Calculated properties

- dissociation of adsorbed IrF6 into adsorbed IrF5 and F on O-precovered Ir(111) (7.8 O atoms per nm²), in-plane cell area 1.03 nm²: harmonic transition-state theory on r²SCAN+rVV10//rev-vdW-DF2 (remark: the same calculation in rev-vdW-DF2 missed its lab check on clean surfaces' barriers; may be too fast, as any rise to the separated fragments isn't counted) base-10 logarithm of the forward reaction rate constant in s⁻¹ at 200 °C 1.3, base-10 logarithm of the forward reaction rate constant in s⁻¹ at 300 °C 3.2, base-10 logarithm of the forward reaction rate constant in s⁻¹ at 400 °C 4.5, base-10 logarithm of the reaction probability per incident gas molecule at 300 °C, if not blocked by the layer 0.0
- AsH3 adsorbed on bare β-Si3N4(0001), coverage 0.67 per nm², intact: r²SCAN+rVV10 (remark: the surface is metastable, as it has a lower form; at best metastable, as a reacted form is lower in r2SCAN+rVV10) shortest bond from adsorbate As to surface Si 2.43 Å, largest-magnitude change in As-H bond length on adsorption (signed) -0.034 Å
- AlN(0001) surface with 3/4 of the topmost Al atoms terminated by NH2 and the remaining 1/4 by NH3, C atom (bonded to 2 H, C and Al; one of 3 alike) of intact adsorbed AlEt3, θ = 1.00 nm⁻²: r²SCAN ΔSCF on r²SCAN+rVV10 geometries (remark: not checked against measurements; the slab has an unscreened polarization field) carbon 1s core-electron binding energy shift (ΔCEBE) from C bonded to 2 H, C and Al in an isolated Al(C₂H₅)₃ molecule -2.31 eV, initial-state C 1s CLS referenced to C bonded to 2 H, C and Al in AlEt3 vapor -1.27 eV, ΔBE_FS of C 1s relative to C bonded to 2 H, C and Al in gaseous TEAl -1.04 eV
- 3C-SiC [F-43m], Sc on Si's site, net spin 1 μB at charge 0 and 0 μB at charge -1: HSE06 + one-dimensional multiphonon theory (remark: other routes probably dominate; such values missed their lab check badly, and real capture can be far faster) electron capture cross section by direct multiphonon emission at 300 K for the defect in charge state 0 1.3e-20 cm², electron capture cross section by direct multiphonon emission at 150 K for the defect in charge state 0 5.9e-21 cm², electron capture cross section by direct multiphonon emission at 450 K for the defect in charge state 0 4.2e-20 cm², direct multiphonon electron capture coefficient at 300 K for the defect in charge state 0 2.7e-13 cm³/s, Ea of the electron capture cross section around 300 K, defect initially in charge state 0 0.06 eV
- gaseous CrCl3, name: chromium trichloride: binary-encounter-Bethe (BEB) theory on G0W0 levels//ωB97X-D3(BJ) (remark: not checked against measurements) peak value of the total electron ionisation cross-section Q_ion 13.2 Å², E(σ_max) for electron-impact ionization 74 eV
- PtAl2 [No. 225], C(i) diffusion, stable configuration: substitutional C on the Pt sublattice plus the ejected Pt atom: r2SCAN meta-GGA (remark: not checked against measurements; the lowest interstitial has a host atom off its site, which may take a high barrier to reach; in the undisturbed crystal it would dissolve less, bind to vacancies more strongly and perhaps move faster) classical energy barrier to three-dimensional migration (no ZPE) 1.53 eV, activation barrier for 3D migration including zero-point vibrational energy 1.52 eV
- baddeleyite (ZrO2), gallium-for-zirconium substitution next to a carbon-for-oxygen substitution, charge +1, on the O site with 3 Zr at 2.05 to 2.16 Å, atom: Ga with 1 C at 1.89 Å and 4 O at 1.93 to 2.04 Å, part of the defect: r2SCAN meta-GGA Ga Bader charge q (ground state) 1.72 e
- amorphous SiO2 with 4.1 OH per nm², band of the Si-O stretch of OH bonded to Si (mixed with the motion of the slab's own bonds; the lower in wavenumber of 2 such; 2 modes per cell) at the reacting site after the step O-H* + O-HfCl3* → (O)2HfCl2* + HCl (earlier: HfCl4 binds at O-H and loses Cl as HCl), 1.5 nm² cell: r²SCAN+rVV10 (remark: one small patch, and a learned potential made the glass; the product may have lower forms) participation of the named motion in the band 70 %
- HfS2 (P-3m1) with P on 5.56% of the S sites (1.7×10²¹ cm⁻³), bulk layered crystal, periodic array of neutral dopants, at the undoped r2SCAN+rVV10 lattice, no spin-orbit coupling: TASK on r²SCAN+rVV10 geometries (remark: not checked against measurements) Fermi energy measured down from the top of the valence band in the dopant-free host with as many holes and a uniform neutralizing background 0.243 eV
- reaction Cu(P(CH3)3)Cp(g) + 1/3 NH3(g) → Cu(s) + CpH(g) + P(CH3)3(g) + 1/6 N2(g): RPBE//rev-vdW-DF2 (remark: this method missed its lab check, putting depositions too far uphill) reaction energy from total electronic energies -0.10 eV, reaction free energy ΔG(T = 200 °C, pi = 1 bar for each gas) -0.69 eV, reaction free energy ΔG(T = 300 °C, pi = 1 bar for each gas) -0.79 eV, reaction free energy ΔG(T = 400 °C, pi = 1 bar for each gas) -0.89 eV
- bare bixbyite In2O3(111) slab, etch step CCl4(g) → CCl3 (near the surface, with no covalent bond to it) + Cl (on 2 In), where the CCl3 is held as a cation (CCl4 breaking its C-Cl bond), simulation cell of 1.78 nm²: r²SCAN+rVV10 chlorine–carbon separation in the transition state for the bond that breaks 2.55 Å
- the reaction Rh(cod)(Cp)* → Rh(cyclo[CCHCHCHCH])(cod)* + H* on Rh(211) precovered with 1.1 (Cp) per nm², 1.78 nm² cell, cod: 1,5-cyclooctadiene: harmonic transition-state theory on r²SCAN+rVV10//rev-vdW-DF2 (remark: the same calculation in rev-vdW-DF2 missed its lab check on clean surfaces' barriers; the slab's lower magnetic state isn't used; may be too fast, as any rise to the separated fragments isn't counted) base-10 logarithm of the reaction probability per incident gas molecule at 300 °C, if not blocked by the layer 0.0